Computed values

A (001)-oriented film of NbRh (about 11 Å thick, with Zr for the outermost Nb) was studied in HSE06, where its density of states within about 0.2 eV of the Fermi level equals 0.650 states/eV per atom. Within PBEsol, a (101)-oriented film of RhAu4 (about 10 Å thick ({531} on the underlying cubic axes)) (remark: doubtful) is found to have a density of states within about 0.2 eV of the Fermi level of 0.848 states/eV per atom. Within HISS, the (100) surface of ZrAgAl (Cmcm) (9.3 Å film) is found to have a density of states within about 0.2 eV of the Fermi level of 0.379 states/eV per atom. the ordered Zr0.2Ti0.8 (001) surface (I4/m) (8.3 Å film) was studied in r²SCAN, where its density of states within about 0.2 eV of the Fermi level equals 1.868 states/eV per atom. Pt2PdCu3 (P4/mmm) was studied in LDA, where its density of states within about 0.2 eV of the Fermi level equals 0.965 states/eV per atom. the TaNbC (11-20) surface (P3m1) (6.2 Å film) was studied in LDA, where its density of states within about 0.2 eV of the Fermi level equals 0.925 states/eV per atom. the MgLaGa2Al (100) surface (I-4m2) (4.3 Å film) was studied in PBEsol, where its density of states within about 0.2 eV of the Fermi level equals 0.658 states/eV per atom. LaPdAgSn2 (P4/nmm) was studied in HISS, where its density of states within about 0.2 eV of the Fermi level equals 0.327 states/eV per atom. Ca3Ga2Ge2 (Immm) was studied in PBEsol, where its density of states within about 0.2 eV of the Fermi level equals 0.262 states/eV per atom. A (010)-oriented film of Nb3Mo2Ru (about 14 Å thick ({110} on the underlying cubic axes)) was studied in MVS (remark: doubtful), where its density of states within about 0.2 eV of the Fermi level equals 0.656 states/eV per atom. Ti3WAl2C2 (P3m1) was studied in r²SCAN, where its density of states within about 0.2 eV of the Fermi level equals 0.349 states/eV per atom. The (110) surface of V2MoMn (F-43m) (4.2 Å film) was studied in PBEsol, where its density of states within about 0.2 eV of the Fermi level equals 1.193 states/eV per atom. Within optB88-vdW, the (100) facet of molybdenum diarsenide (MoAs2) (Cmc21) (9.7 Å film) is found to have a density of states within about 0.2 eV of the Fermi level of 0.721 states/eV per atom. Within HSE12s, the LaAuAl (100) surface (Imm2) (9.2 Å film) is found to have a density of states within about 0.2 eV of the Fermi level of 0.740 states/eV per atom. the Ta5Rh (010) surface (Cmmm) (6.8 Å film) was studied in r²SCAN, where its density of states within about 0.2 eV of the Fermi level equals 0.993 states/eV per atom. Within PBEsol, the TiVRuSn (110) surface (F-43m) (6.7 Å film) is found to have a density of states within about 0.2 eV of the Fermi level of 0.936 states/eV per atom, a spin polarisation near the Fermi level of 29.14 % and a largest spin moment on one atom of 2.196 μB.